rev-vdW-DF2 predicts that the surface step Ir(CH3NC(CH3)NCH2)(CO)2* → Ir(CO)2* + CH3NC(CH3)NCH2* on the Ir(111) surface has a Ir-C distance in the transition state (breaking bond) of 2.21 Å, a magnitude of the transition state's imaginary frequency (rigid slab) of 46 cm-1, a net Bader charge on the adsorbate in the transition state of -0.26 e and a zero-point correction to the forward barrier of 0.01 eV.